* reaction of neutral HF with Si(OH)3-CH2F in water that breaks the Si-C bond (cluster model of an as-made or post-plasma low-k film), 3 additional explicit water molecules, 1 M etchant, associative mechanism: B3LYP-D4/C-PCM (remark: this method missed its lab check) Gibbs free energy at 25 °C of the upper point relative to the lower point (points taken from the ωB97M-V barrier) 166.8 kJ mol⁻¹
* silicon at the coincidence-lattice interface of rhodium (111) with the oxygen-terminated (0001) face of α-quartz SiO2, Γ = 1/0.81 atoms/nm², 13:4 interface supercell, twisted by 13.9°, SiO2 lattice strained -1.5% and -1.5%: RPBE (remark: not checked against measurements; an idealized interface, with no sites tried inside the SiO2; may depend strongly on the coverage) ΔE_seg for the most stable segregation site, bulk Rh substitutional reference (negative = attractive) -3.13 eV
* decomposition of surface-bound O2 to 2 surface-bound oxygen atoms on Rh(111) already carrying 6.0 P per nm², lateral cell area: 1.01 nm²: harmonic transition-state theory on rev-vdW-DF2 (remark: this method missed its lab check on clean surfaces' barriers; no saddle, as the path falls straight to the products; may be too fast, as any rise to the separated fragments isn't counted; a reactant or product has no intact minimum) log10 of the site-normalized backward rate constant in s⁻¹ at unit coverages, 300 °C -18.5
* monoclinic hafnium oxide [#14], vacancy–Lu complex (V_O–Lu_Hf), charge +1, on the O site with 3 Hf at 2.04 to 2.14 Å, atom: Lu with 6 O at 2.13 to 2.27 Å, part of the defect: r2SCAN Lu Bader charge q (ground state) 2.17 e
* orthorhombic ScPtGa [#62]: PBEsol (remark: not checked against measurements) specific Sharvin conductance, (001) plane 0.390 ×10¹⁵ S/m², specific Sharvin conductance, (100) plane 0.669 ×10¹⁵ S/m², specific Sharvin conductance, (010) plane 0.544 ×10¹⁵ S/m², specific Sharvin conductance, (110) plane 0.631 ×10¹⁵ S/m², specific Sharvin conductance, (101) plane 0.612 ×10¹⁵ S/m², specific Sharvin conductance, (011) plane 0.516 ×10¹⁵ S/m²
* hexagonal lanthanum oxide [#164], Co-for-La substitution, charge +1, spin 5/2, about C3v symmetry, nucleus: O with 1 Co at 1.79 Å and 3 La at 2.62 to 2.70 Å, 1.79 Å from the atom with the most spin, mean of 3 alike: r2SCAN on HSE06 geometries (remark: in a test radical the isotropic part was over 25% off the all-electron value) ¹⁷O A_iso -17.5 MHz, ¹⁷O dipolar hyperfine coupling T (A∥ = a_iso + 2T) 2.01 MHz
* Ru in place of one Al atom in the top plane of the Al-terminated NiAl(100) surface: rev-vdW-DF2 (remark: this method missed its lab check on pure metals) segregation energy ΔE_seg referenced to a like site 5.7 Å beneath the surface (negative values favour this site) -1.19 eV
* reaction in which H2SO5 oxidizes the Si-Si bond of the silicon model cluster Si(SiH3)2F-SiH3 in water, 3 more H2O in the explicit shell, preassociated etchant at 1 mol/L, alternative to the lowest route, oxidation in one elementary step: ωB97M-V/SMD//B3LYP-D4 (remark: this method missed its lab check) Gibbs free energy barrier at 25 °C (largest rise from the reactants or any preceding minimum) 108.7 kJ mol⁻¹